First-principles data

1. GeO2 (Pna21): HSE (remark: doubtful: it includes the strain energy of another functional's geometry) energy of formation -1.74 eV per atom [experiment: GeO2 (phase not stated): formation enthalpy -580 kJ/mol, or -2 eV/atom (298 K)]